Calculated properties

Within DFT-PBEsol, the (11-20) surface of MgBC [P-6m2] (4.3 Å film) is found to have an E_vac − E_F of 3.54 eV.
A sheet of TiSnS4 [C2/m] (3 layers) was studied in DFT (LDA), where its E_vac − E_F equals 6.52 eV.